{"formula": "single cobalt adatom on the (110) surface of tantalum whose outermost layer is 25 at.% cobalt", "xc": "r2SCAN+rVV10", "remark": "this method missed its lab check on metal adatoms; it's partly embedded in the top layer; functionals disagree on its spin; the slab's magnetism may be an artefact; the added element's arrangement is assumed", "adsorption energy from the free atom (negative if bound) [eV]": -4.683}
{"formula": "Hf adatom on Al(110)", "xc": "PBEsol", "remark": "the same calculation in r2SCAN+rVV10 missed its lab check on metal adatoms; the adatom is metastable, as it's lower once it enters or rearranges the surface", "adsorption energy from the free atom (negative if bound) [eV]": -5.876}
{"formula": "B adatom on Rh(100)", "xc": "RPBE", "remark": "not checked against measurements", "adsorption energy from the free atom (negative if bound) [eV]": -7.110}
{"formula": "single Cu adatom on 1.5%-biaxially-tensile-strained monolayer WS2", "xc": "r2SCAN+rVV10", "remark": "this method missed its lab check on metal adatoms", "adsorption energy from the free atom (negative if bound) [eV]": -1.481}
{"formula": "single Co adatom on the Cu(111) surface whose outermost layer is one-quarter Pb", "xc": "RPBE", "remark": "the same calculation in r2SCAN+rVV10 missed its lab check on metal adatoms; the added element's arrangement is assumed", "adsorption energy from the free atom (negative if bound) [eV]": -2.592}
{"formula": "Rh adatom on Au(100)", "xc": "r2SCAN+rVV10", "remark": "this method missed its lab check on metal adatoms; the adatom is metastable, as it's lower once it enters or rearranges the surface; functionals disagree on its spin", "adsorption energy from the free atom (negative if bound) [eV]": -3.884}
{"formula": "a single Mn adatom on Pd(100)", "xc": "PBEsol", "remark": "the same calculation in r2SCAN+rVV10 missed its lab check on metal adatoms", "adsorption energy from the free atom (negative if bound) [eV]": -4.552}
{"formula": "Ta adatom on Ir(100)", "xc": "RPBE", "remark": "the same calculation in r2SCAN+rVV10 missed its lab check on metal adatoms", "adsorption energy from the free atom (negative if bound) [eV]": -8.443}
{"formula": "P adatom on Ti(0001)", "xc": "r2SCAN+rVV10", "remark": "not checked against measurements", "adsorption energy from the free atom (negative if bound) [eV]": -5.687}
{"formula": "single Ga adatom on a MoS2 monolayer", "xc": "PBEsol", "remark": "the same calculation in r2SCAN+rVV10 missed its lab check on metal adatoms", "adsorption energy from the free atom (negative if bound) [eV]": -1.447}
{"formula": "single Co adatom on the Mo(110) surface whose outermost layer is one-quarter Au", "xc": "PBEsol", "remark": "the same calculation in r2SCAN+rVV10 missed its lab check on metal adatoms; functionals disagree on its spin; the added element's arrangement is assumed", "adsorption energy from the free atom (negative if bound) [eV]": -5.180}